Al2B3N5 in Cm, -1.5% biaxial strain in the (001) plane by PET-OMat-S (machine-learned potential) => cell volume per atom 8.7 Å³ per atom
BaSr₂Sn₃O₉ in No. 123, +3% biaxial strain in the (001) plane by rigid-ion Morse (force field) => cell volume per atom 14.2 Å³ per atom
ZrTi₇N₄ in No. 38, -1% uniaxial strain along [001] by GFN1-xTB (tight binding) => cell volume per atom 12.4 Å³ per atom
PdPtGeSi in No. 6, -3.6% uniaxial strain along [001] by DFT-r2SCAN => cell volume per atom 15.5 Å³ per atom